an O vacancy near the interface of monoclinic ZrO2(001) on amorphous SiO2 (1.5 Å from interface 1 on the m-ZrO2 side, 3-fold Zr-coordinated site) was studied in HISS (remark: one site in one model; includes a wider rearrangement of the stack; the same calculation in HSE06 missed its lab check), where its Fermi level above the monoclinic ZrO2 VBM at which charge states +2 and +1 have equal formation energy equals 4.15 eV.